{"formula": "CH3CH2O adsorbed on Ir(111) precovered with 1.9 hfac per nm²", "case": "1.61 nm² cell, hfac: hexafluoroacetylacetonate", "xc": "rev-vdW-DF2", "shortest O-Ir distance (adsorbate O, surface Ir) [angstrom]": 2.12, "longest C-H bond length in the adsorbate [angstrom]": 1.14, "adsorbate C–C bond length [angstrom]": 1.51, "intra-adsorbate C–O bond length [angstrom]": 1.44}
{"formula": "the reaction Al(Me-amd)Cl* → AlCl* + Me-amd* on Al/Cu-terminated η2-CuAl(001) (axes b < c < a)", "case": "Me-amd: N,N'-dimethylacetamidinate", "xc": "rev-vdW-DF2", "remark": "this method puts whole depositions too far uphill", "reaction energy E_rxn, non-interacting separate adsorbates [eV]": 0.48}
{"formula": "amorphous multicomponent oxide with In, Ga and Zn cations in a mole ratio of 5:1:3", "case": "O atom (bonded to 3 In; 3.23 Å from the defect) at an O vacancy holding one H (charge +1; as H on metal; the missing O was bonded to 4 In; nearest metals In at 2.0 Å, In at 2.0 Å, In at 2.3 Å, In at 3.6 Å and In at 3.6 Å)", "xc": "LAK on r2SCAN geometries", "remark": "such values missed their lab check; a learned potential made the glass", "¹⁷O quadrupolar coupling constant C_Q [MHz]": 4.69}
{"formula": "bare rutile SnO2(110)", "case": "C atom (in C5H7O2; bonded to 3 H and C; one of 2 alike) of reacted acetylacetone (enol) (split into C5H7O2 (on Sn) and H (on O)), coverage 0.78 per nm²", "xc": "HSE06 ΔSCF on r2SCAN+rVV10 geometries", "remark": "its lab check passed, but had no case like this; other products may be lower", "E_B(C 1s) (adsorbate-free surface E_vac = 0, calibrated to one experimental line) [eV]": 290.97}